a Ga vacancy with added H near the interface of Al2O3 on As-terminated In0.5Ga0.5As(001), 5.4 Å into the In0.5Ga0.5As from interface 1, the upper As-terminated (001) face of In0.5Ga0.5As against Al2O3 by r2SCAN (remark: one site in one model; includes a wider rearrangement of the stack; the same calculation in HSE06 missed its lab check) -> E(0/-2) − EV, with EV of In0.5Ga0.5As 0.03 eV